Computed values

Formula  Symmetry  Case  Functional  Result
GaAl3N3Sb  P3m1  -  r2SCAN+rVV10  average DOS within approximately ±0.2 eV of the Fermi level 0.127 states/eV per atom
Ti2TaC  P63/mmc  at 20 GPa  HSE03  average DOS within approximately ±0.2 eV of the Fermi level 0.652 states/eV per atom
Au8Ag  I4/mmm  -1% uniaxial strain along [110]  DFT-PBEsol  average DOS within approximately ±0.2 eV of the Fermi level 0.258 states/eV per atom
Sr2Au3AlSi4  P-4m2  -  rSCAN  average DOS within approximately ±0.2 eV of the Fermi level 0.259 states/eV per atom
Ti2AuAg  Pmma  -  SCAN+rVV10  average DOS within approximately ±0.2 eV of the Fermi level 0.532 states/eV per atom
Ce2O2Cl5  Cmmm  -  r2SCAN+D3(BJ)-ATM  average DOS within approximately ±0.2 eV of the Fermi level 0.749 states/eV per atom
Ge3PbC6  R3m  -  vdW-DF2  average DOS within approximately ±0.2 eV of the Fermi level 0.124 states/eV per atom
TaAg  P4/mmm  -  OFR2  average DOS within approximately ±0.2 eV of the Fermi level 0.906 states/eV per atom; average band velocity magnitude at EF 5.475 10⁵ m/s
HfZr2In  P4/mmm  -  OFR2  average DOS within approximately ±0.2 eV of the Fermi level 0.800 states/eV per atom
FeNi4Zn3  P4/mmm  -  WC  average DOS within approximately ±0.2 eV of the Fermi level 0.525 states/eV per atom; spin polarization near the Fermi level -30.66 %; maximum site-projected spin moment 2.707 μB
PdInSn4  P4/mmm  -  r2SCAN+SOC  average DOS within approximately ±0.2 eV of the Fermi level 0.394 states/eV per atom
RhPt3  Pm-3m  -1.2% biaxial strain in the (001) plane  DFT (r2SCAN)  average DOS within approximately ±0.2 eV of the Fermi level 1.688 states/eV per atom; average band velocity magnitude at EF 3.597 10⁵ m/s; strain energy 4.297 meV/atom; mean in-plane stress (negative in compression) -4.008 GPa
Sr2Ti2Sb2OF2  I4/mmm  +2% biaxial strain in the (001) plane  DFT (r2SCAN)  average DOS within approximately ±0.2 eV of the Fermi level 0.421 states/eV per atom; strain energy 7.731 meV/atom; mean in-plane stress (negative in compression) 3.118 GPa
Ag2Ta2Se5S  Cm  -1% uniaxial strain along [010]  DFT-PBEsol  average DOS within approximately ±0.2 eV of the Fermi level 0.099 states/eV per atom; strain energy 0.776 meV/atom; uniaxial stress (tension positive) -0.973 GPa
ordered InAs0.4Sb0.6  Immm  -  DFT (r2SCAN)  average DOS within approximately ±0.2 eV of the Fermi level 0.600 states/eV per atom
HfNbPtS6  P3m1  -1% uniaxial strain along [11-20]  r2SCAN+D3(BJ)  average DOS within approximately ±0.2 eV of the Fermi level 0.257 states/eV per atom; strain energy 1.012 meV/atom; uniaxial stress (tension positive) -1.550 GPa